formula  symmetry  functional  result
K2Si4O9  P-1, no. 2  HSE06 hybrid DFT  calculated Eg^dir 6.36 eV
Zn2Ge2As3P  C2, no. 5  HSE06 hybrid DFT  calculated Eg^dir 1.43 eV
MgZrO3  R-3, no. 148  HSE06 hybrid DFT  calculated Eg^dir 6.34 eV; calculated Eg (with SOC) 6.31 eV; density ρ 4.70 g/cm^3; energy relative to competing phases 65 meV/atom
Cd2Zn2TeSe3  C2, no. 5  r2SCANh  calculated Eg^dir 1.82 eV; calculated Eg (with SOC) 1.67 eV; density ρ 5.55 g/cm^3; energy relative to competing phases 28 meV/atom